We ran PBEsol+D3(BJ) on the (100) surface of InSbSe3 (Pnma) (5.0 Å film) and found that its electron affinity is 4.86 eV.